Computed values

1. V_O + H near the interface of a-Al2O3 on a-InGa3Zn2O8, 1.1 Å into the amorphous InGa3Zn2O8 from interface 1: hybrid DFT (HSE06) (remark: one site in one model; one charge is only metastable; the glass itself may hold the carrier; the passivant doesn't stay bonded at the defect; includes a wider rearrangement of the stack; an unsure charge correction; this method missed its lab check) transition level above valence band of amorphous InGa3Zn2O8 (+3/+1) 3.35 eV
2. V_O + S near the interface of a-HfO2 on a-InGa3Zn2O8, 0.7 Å into the amorphous InGa3Zn2O8 from interface 1: HISS (remark: one site in one model; the glass itself may hold the carrier; includes a wider rearrangement of the stack; the same calculation in HSE06 missed its lab check) transition level above valence band of amorphous InGa3Zn2O8 (+4/0) 2.89 eV